DFT results

With r²SCAN+rVV10, we obtain for the reaction O-H* + Si2Cl6 → O-Si(SiCl3)Cl2* + HCl (first ligand exchange; SiCl3 = trichlorosilyl) on low-quartz SiO2(0001) with 9.7 geminal silanols per nm² (1.44 nm² surface cell) (remark: the saddle covers only part of the step) a Bader charge of the reacting Si atom at the transition state of 2.33 e and a Bader charge of the reacting Cl atom at the transition state of -0.75 e.